Calculated properties

[r²SCAN] NaBaScWO6 in F-43m, (110) surface: surface energy per unit area = 1.28 J/m^2
[r²SCAN] Cu4ScIn3Si4S16 in P-4: density = 3.44 g/cm^3, E_hull (compound itself excluded from the hull) = 25 meV/atom, cohesive energy per atom = 4.11 eV atom⁻¹
[r²SCAN] potassium iridium oxide K24Ir8O33 in Cmm2 (remark: the crystal is unstable): energy required to liberate one O2 molecule = 0.59 eV per molecule
[r²SCAN+rVV10] Mn3Ta8S16 in Pmna, (001) surface: surface energy per unit area = 0.88 J/m^2